DFT results

When substitutional O on the Te site in rhombohedral Bi3SbTe6 [R-3m, #166] (an ordered alloy, on the 6c site with 3 Bi neighbours at a mean 3.07 Å) is calculated with DD-RSH-CAM, the nearest-neighbor O-Bi distance (charge state 0) is 2.29 Å and the off-center distance of the O dopant, charge state 0 is 1.27 Å.